First-principles data

With DFT-r2SCAN, we obtain for Fr$_2$HCl (10-10) [R-3m, #166] (8.2 Å thin film) a surface energy of 0.22 J/m2.

With PET-MAD-S 1.6 (machine-learned potential), we obtain for Zr$_4$Ag$_3$ (100) [I4/mmm, #139] (5.0 Å thin film) a surface energy of 1.80 J/m2.

Calculations on the (001) surface of Ru5Rh [C2/m] (8.5 Å film) with PET-OMat-S (machine-learned potential) yield a surface energy of 2.34 J/m2.

With SevenNet-l3i5 (machine-learned potential), we obtain for Ti$_3$Ni$_5$ (110) [P4/mmm, #123] (10.8 Å thin film) a surface energy of 1.41 J/m2.

Calculations on Li$_5$CuO$_4$ (100) [C2/m, #12] (8.9 Å thin film) with WC (remark: doubtful: it includes the strain energy of another functional's geometry) yield a surface energy of 1.48 J/m2.

Calculations on YAuAgIn (110) [F-43m, #216] (9.7 Å thin film) with DFT-HSE06 (remark: doubtful: it includes the strain energy of another functional's geometry) yield a surface energy of 1.02 J/m2.

With DFT-r2SCAN, we obtain for Ca$_4$RhAg$_3$ (10-10) [R-3m, #166] (7.3 Å thin film) a surface energy of 0.77 J/m2.

With DFT-HSE06, we obtain for InAl$_3$N$_4$ (11-20) [R3m, #160] (6.4 Å thin film) a surface energy of 1.82 J/m2.

With DFT-r2SCAN, we obtain for the (100) surface of Sc5Al3 [I4/mmm] (10.9 Å film) a surface energy of 1.31 J/m2.

Calculations on the (010) surface of BaIn [Cmcm] (6.2 Å film) with PET-OMat-S (machine-learned potential) yield a surface energy of 0.23 J/m2.

With DFT-r2SCAN, we obtain for Ti$_2$GeN (11-20) [R-3m, #166] (4.5 Å thin film) a surface energy of 1.86 J/m2.

Calculations on the (110) surface of Cs2Pt3Te4 [Fmmm] (12.1 Å film) with HSEsol (remark: doubtful: it includes the strain energy of another functional's geometry) yield a surface energy of 0.78 J/m2.

Calculations on the (10-10) surface of YGa3Al2 [P-3m1] (11.7 Å film) with MS0 (remark: doubtful: it includes the strain energy of another functional's geometry) yield a surface energy of 1.20 J/m2.

With MACE-MPA-0 (machine-learned potential), we obtain for W$_2$NiB$_2$ (010) [Immm, #71] (4.5 Å thin film) a surface energy of 3.19 J/m2.

Calculations on sodium hexafluoroscandate (001) [P2$_1$/c, #14] (12.2 Å thin film) with DFT-PBEsol yield a surface energy of 0.42 J/m2.

With DFT-HSE06, we obtain for Pt$_2$AuGa$_2$ (100) [P4/mbm, #127] (11.1 Å thin film) (remark: doubtful: it includes the strain energy of another functional's geometry) a surface energy of 1.39 J/m2.

With DFT (LDA), we obtain for Nb$_2$Au (100) [P4/nmm, #129] (10.1 Å thin film) (remark: doubtful: it includes the strain energy of another functional's geometry) a surface energy of 2.67 J/m2.

Calculations on La$_3$In$_2$Ga (10-10) [P-3m1, #164] (14.1 Å thin film) with DFT-PBEsol yield a surface energy of 0.99 J/m2.

With SevenNet-0 (machine-learned potential), we obtain for the (10-10) surface of HfPd3Al2 [P-3m1] (11.5 Å film) a surface energy of 1.38 J/m2.

Calculations on SnPo (110) [F-43m, #216] (10.2 Å thin film) with DFT-r2SCAN (remark: doubtful: the cells may differ in a second way, such as a distortion that only some of them made, so their differences needn't come from the stated change) yield a surface energy of 0.04 J/m2.

With MACE-MPA-0 (machine-learned potential), we obtain for RhIn$_2$ (101) [I4/mcm, #140] (10.7 Å thin film) a surface energy of 0.79 J/m2.

With DFT-r2SCAN, we obtain for MgCd$_2$S$_3$ (010) [Cmc2$_1$, #36] (7.1 Å thin film) a surface energy of 0.47 J/m2.

With WC, we obtain for NbWGe$_4$ (110) [C2/m, #12] (12.4 Å thin film) (remark: doubtful: it includes the strain energy of another functional's geometry) a surface energy of 1.82 J/m2.

With DFT-HSE06, we obtain for Ta$_3$Mo (001) [P2$_1$/m, #11] (11.0 Å thin film) (remark: doubtful: it includes the strain energy of another functional's geometry) a surface energy of 3.02 J/m2.

With DFT-HSE06, we obtain for the (110) surface of WMn2Ga [P4/mmm] (4.2 Å film) (remark: doubtful: it includes the strain energy of another functional's geometry) a surface energy of 1.50 J/m2.

Calculations on the (0001) surface of Ag4CuS2 [R-3m] (7.1 Å film) with PET-MAD-S 1.6 (machine-learned potential) yield a surface energy of 0.17 J/m2.

With SevenNet-l3i5 (machine-learned potential), we obtain for the (100) surface of Cs2SnCl2I2 [I4/mmm] (11.1 Å film) a surface energy of 0.07 J/m2.

With MACE-MPA-0+D3(BJ) (machine-learned potential), we obtain for the (010) surface of BaCaSi [Pnma] (12.5 Å film) a surface energy of 0.74 J/m2.

Calculations on the (101) surface of Cd2GeSe4 [I-42m] (21.0 Å film) with r2SCAN+rVV10 (remark: doubtful: it includes the strain energy of another functional's geometry) yield a surface energy of 0.37 J/m2.

Calculations on Cd$_2$SeTe (100) [P4/nmm, #129] (4.2 Å thin film) with r2SCAN+D4 (remark: doubtful: it includes the strain energy of another functional's geometry) yield a surface energy of 0.41 J/m2.

Calculations on PbSn$_2$Te$_3$ (010) [Immm, #71] (15.9 Å thin film) with HISS+SOC (remark: doubtful: it includes the strain energy of another functional's geometry) yield a surface energy of 0.18 J/m2.

With AM05, we obtain for Ru$_2$CoAg (11-20) [P3m1, #156] (8.1 Å thin film) (remark: doubtful: it includes the strain energy of another functional's geometry) a surface energy of 2.65 J/m2.